Simulation summary

PET-MAD-S 1.6 (machine-learned potential) run on (1 0 0)-oriented TiIr2Ga surface (I4/mmm, #139), 4.1 Å thick finished: specific surface energy = 2.37 J m-2
HISS run on (1 0 0)-oriented Ti4TaN4 surface (I4/m, #87), 6.6 Å thick (remark: doubtful: it includes the strain energy of another functional's geometry) finished: specific surface energy = 2.53 J m-2
SOGGA run on alpha-B (R-3m), (10-11) surface, 8.0 Å film finished: specific surface energy = 2.64 J m-2
r2SCAN meta-GGA run on (1 1 1)-oriented Y6In2N surface (Fm-3m, #225), 22.1 Å thick finished: specific surface energy = 1.06 J m-2
GGA-PBEsol run on (11-20)-oriented CuTiGe surface (P63mc, #186), 4.1 Å thick finished: specific surface energy = 1.67 J m-2
GGA-PBEsol run on Ba2Cd (I4/mmm), (110) surface, 11.9 Å film finished: specific surface energy = 0.42 J m-2
r2SCAN meta-GGA run on (1 0 0)-oriented Fe2NiB surface (Pnma, #62), 7.9 Å thick (remark: doubtful: it includes the strain energy of another functional's geometry) finished: specific surface energy = 2.91 J m-2
HSE06 hybrid DFT run on (1 1 0)-oriented Ti2ZnAl surface (P4/mmm, #123), 5.9 Å thick (remark: doubtful: it includes the strain energy of another functional's geometry) finished: specific surface energy = 1.85 J m-2
GAM run on (1 1 0)-oriented ZrPtZnIn surface (F-43m, #216), 9.3 Å thick (remark: doubtful: it includes the strain energy of another functional's geometry) finished: specific surface energy = 1.23 J m-2
r2SCAN+D3(BJ)-ATM+SOC run on TaMo5 (P-3m1), (10-10) surface, 7.7 Å film (remark: doubtful: it includes the strain energy of another functional's geometry) finished: specific surface energy = 3.54 J m-2
r2SCAN meta-GGA run on (0 0 1)-oriented AgAsS surface (Pnma, #62), 8.9 Å thick finished: specific surface energy = 0.81 J m-2
r2SCAN meta-GGA run on Ti2NiZn5 (I4/mmm), (100) surface, 3.8 Å film finished: specific surface energy = 1.49 J m-2
vdW-DF3-opt2 run on (1 0 0)-oriented HCdOF surface (Pmn21, #31), 12.1 Å thick (remark: doubtful: it includes the strain energy of another functional's geometry) finished: specific surface energy = 0.76 J m-2
HSE06 hybrid DFT run on (1 0 0)-oriented CaMgSb surface (I4/mmm, #139), 8.8 Å thick (remark: doubtful: it includes the strain energy of another functional's geometry) finished: specific surface energy = 0.81 J m-2
PET-OMat-S (machine-learned potential) run on (10-11)-oriented Y3Se2 surface (R-3c, #167), 11.3 Å thick finished: specific surface energy = 0.68 J m-2
HSE06 hybrid DFT run on (11-20)-oriented Ti3MoC4 surface (R-3m, #166), 7.6 Å thick (remark: doubtful: it includes the strain energy of another functional's geometry) finished: specific surface energy = 3.63 J m-2
HSE06 hybrid DFT run on (11-20)-oriented RuCuZn2 surface (R-3m, #166), 13.4 Å thick (remark: doubtful: it includes the strain energy of another functional's geometry) finished: specific surface energy = 1.58 J m-2
optB88-vdW run on (1 1 0)-oriented MnRh5In4 surface (P4/mmm, #123), 6.7 Å thick (remark: doubtful: it includes the strain energy of another functional's geometry) finished: specific surface energy = 1.35 J m-2
PET-OMAD-S (machine-learned potential) run on (0 1 0)-oriented Nb2CuSi2 surface (Immm, #71), 12.9 Å thick finished: specific surface energy = 2.24 J m-2
DFT-LDA run on (1 1 1)-oriented Mg8SiSn3 surface (Pm-3m, #221), 11.5 Å thick finished: specific surface energy = 0.57 J m-2
AM05 run on (1 1 0)-oriented Pd4AgO8 surface (C2/m, #12), 5.2 Å thick (remark: doubtful: it includes the strain energy of another functional's geometry) finished: specific surface energy = 0.97 J m-2
GGA-PBEsol run on NbPt2Pd6 (C2/m), (001) surface, 17.7 Å film finished: specific surface energy = 1.81 J m-2
GGA-PBEsol run on (10-10)-oriented U3O8 surface (P-62m, #189), 11.7 Å thick finished: specific surface energy = 0.80 J m-2
BLYP run on MgRh5Zn4 (P4/mmm), (110) surface, 6.4 Å film (remark: doubtful: it includes the strain energy of another functional's geometry) finished: specific surface energy = 1.29 J m-2